- In3S4 (I4_1/amd), Cr_In defect (6-fold site), substitution level 1/12: N12 density of states within about 0.4 eV of the Fermi level 0.248 states/eV per atom, spin polarisation near the Fermi level -25.42 %, net spin moment of the cell 2.335 μB, largest spin moment on one atom 2.316 μB
- KPdH (Cmcm), neutral K vacancy, 36-atom cell: optB88-vdW (remark: doubtful: the moment doesn't fit the electron count, so bands are partly filled on this k-mesh) net spin moment of the cell 0.664 μB, largest spin moment on one atom 0.087 μB
- Al2O3 (Pm), N substituting for O (site 8 of 9), 1 in 18: DFT-PBEsol computed widest gap near the Fermi level 2.899 eV, computed gap between filled and empty levels 1.140 eV; vs lab value: undoped Al2O3 (α (corundum), R-3c): band gap 9.0 eV (approximate value)
- Pd6CuAl2 (Fmmm), (001) surface, 18.2 Å film: MS-B86bl (remark: doubtful: it includes the strain energy of another functional's geometry) surface energy 1.64 J/m²
- In3Al2P4Sb (Cm): DFT (r2SCAN) lattice constant a 7.192 Å, lattice constant b 4.152 Å, lattice constant c 17.15 Å
- Ag2AlTe3 (Cc), (010) surface, 13.3 Å film: DFT (LDA) density of states within about 0.2 eV of the Fermi level 0.701 states/eV per atom
- Ti5RuFe4(110) slab (P4/mmm), 6.3 Å thick film: DFT (r2SCAN) (remark: doubtful) surface energy 2.48 J/m²
- 3R-NbSe2 (R3m), S substituting for Se (site 1 of 2), 1 in 32: rVV10 (remark: doubtful: the cells may differ in a second way, such as a distortion that only some of them made, so their differences needn't come from the stated change) density of states within about 0.4 eV of the Fermi level 0.732 states/eV per atom
- MgZn2Te3 (P2_1): DFT-PBEsol computed widest gap near the Fermi level 1.511 eV, computed gap between filled and empty levels 1.511 eV
- HfNb3O8 (R-3m): SCAN+rVV10 (remark: doubtful: the average over energy may be far from the value at the Fermi level itself, and can even change the other way) density of states within about 0.4 eV of the Fermi level 0.625 states/eV per atom
- InGa2Al5N8 (P3m1), neutral Ga_In defect, 64-atom host supercell: hybrid DFT (HSE06) computed widest gap near the Fermi level 3.089 eV, computed gap between filled and empty levels 3.089 eV
- nickel perrhenate (P-3m1), Mo_Re defect, substitution level 1/6: r2SCAN+rVV10 lattice constant a 5.628 Å, lattice constant c 5.962 Å, mean distance from the doped site to its 4 nearest neighbours 1.765 Å, change in volume per atom -0.799 %